DFT results

Q: What does HSE06-D3(BJ)//r2SCAN+rVV10 give for the reaction Zr(py)2* + 4 F* → Zr vacancy + ZrF4(py)2(g) (py = pyridine) at a top Zr atom (originally bonded to 6 F; already out on the surface, 6.4 Å from its lattice site) on fluorinated monoclinic ZrO2(-111), with 18.0 F per nm² (in a rebuilt form of the surface, 1.33 nm² cell) (remark: not checked against measurements; crowded by its periodic images; includes a rearrangement of the surface; the surface has many rebuilt forms, and lower ones may exist; the surface is metastable, as it has a lower form)?
A: The energy to desorb the etch product is 3.94 eV.

Task: estimate the rev-vdW-DF2//r2SCAN+rVV10 result for the reaction La(N2H4)* + 3 Cl* → La vacancy + LaCl3(N2H4)(g) at a top La atom (originally bonded to 8 Cl) on LaCl3(10-10) slab (1.96 nm² surface cell) (remark: not checked against measurements).
Answer: energy to desorb the etch product 4.43 eV

Task: estimate the r2SCAN+rVV10 result for the reaction Al(CH3COO)3* → Al vacancy + Al(CH3COO)3(g) at a top Al atom (originally bonded to 3 F and 3 O) on fluorinated α-Al2O3(0001), θ(F) = 10.2 nm⁻² (for a reconstructed variant of the surface, lateral cell area 1.37 nm²) (remark: not checked against measurements; the surface has many rebuilt forms, and lower ones may exist).
Answer: energy to desorb the etch product 6.12 eV

Q: What does ωB97M-V//r2SCAN+rVV10 give for the reaction Al(dmae)3* → Al vacancy + Al(dmae)3(g) (dmae = 2-dimethylaminoethoxide) at a top Al atom (originally bonded to 6 F) on α-AlF3(01-12) at its sixfold-coordinated site (1.92 nm² surface cell) (remark: not checked against measurements; a state may be metastable)?
A: The energy to desorb the etch product is 6.49 eV.

Q: What does r2SCAN+rVV10 give for the reaction In(CF3COO)2* + F* → In vacancy + InF(CF3COO)2(g) at a top In atom (originally bonded to 6 F) on InF3(01-12) slab (1.17 nm² surface cell) (remark: not checked against measurements; a state may be metastable)?
A: The energy to desorb the etch product is 4.87 eV.

Q: What does RPBE//r2SCAN+rVV10 give for the reaction Zn(Me2amd)2* → Zn(Me2amd)2(g) (Me2amd = N,N'-dimethylacetamidinate) at the added Zn atom (originally bonded to 5 F) on ZnF2(110) with one added ZnF2 unit (1.65 nm² surface cell) (remark: not checked against measurements)?
A: The energy to desorb the etch product is -0.07 eV.

Q: What does RPBE//r2SCAN+rVV10 give for the reaction Cu(OiPr)* + Cl* → Cu vacancy + CuCl(OiPr)(g) at a top Cu atom (originally bonded to 4 Cl) on CuCl2(001) (1.67 nm² cell) (remark: not checked against measurements; a lower magnetic state may exist; its electronic state is in doubt)?
A: The energy to desorb the etch product is 0.66 eV.

Q: What does RPBE//r2SCAN+rVV10 give for the reaction Cu(PMe3)* + Br* → Cu vacancy + CuBr(PMe3)(g) at a top Cu atom (originally bonded to 3 Br) on CuBr(110) slab (1.78 nm² surface cell) (remark: not checked against measurements; the whole slab distorted, so it may not be the real surface)?
A: The energy to desorb the etch product is 0.13 eV.